Calculated properties

Crystal & Method & Remark & Result \\
\hline
gas-phase ligand exchange via proton transfer SnCl4 + (CH3)2NNH2 → Sn(CH3N(CH3)NH)Cl3 + HCl & ωB97M-V//ωB97X-D3(BJ) & - & heat of reaction ΔH at 298 K 57.2 kJ/mol; Gibbs free energy of reaction at 100 °C and 1 bar 61.5 kJ/mol; Gibbs free energy of reaction at 200 °C and 1 bar 63.2 kJ/mol; Gibbs free energy of reaction at 300 °C and 1 bar 64.9 kJ/mol; Gibbs free energy of reaction at 400 °C and 1 bar 66.4 kJ/mol \\
silylation channel of the gas-phase SiH3N(CH3)2 + Si2Cl6 reaction leading to SiH3SiCl3 + SiCl3N(CH3)2 & PBE0-D3(BJ)//ωB97X-D3(BJ) & not checked against measurements & heat of reaction ΔH at 298 K -35.4 kJ/mol \\
gas-phase oxidative addition Rh(EtCp)(CO) + SiH2Cl2 → Rh(SiH2Cl)(EtCp)Cl(CO) & PBE0-D3(BJ)//ωB97X-D3(BJ) & the same calculation in ωB97M-V missed its lab check on transition metals' reaction enthalpies & heat of reaction ΔH at 298 K -157.4 kJ/mol \\
the gas-phase insertion ZrF4 + SiF2 → Zr(SiF3)F3 & PW6B95-D3(BJ)//ωB97X-D3(BJ) & the same calculation in ωB97M-V missed its lab check on transition metals' reaction enthalpies; a species has a lower isomer & heat of reaction ΔH at 298 K -52.4 kJ/mol \\